Formula  Space group  Functional  Remark  Mixing enthalpy with respect to Cmcm SrSn₄ and Cmcm LaSn₄ [meV per atom]
Sn₈LaSr  #38  r²SCAN  doubtful: it includes the strain energy of another functional's geometry  -1.225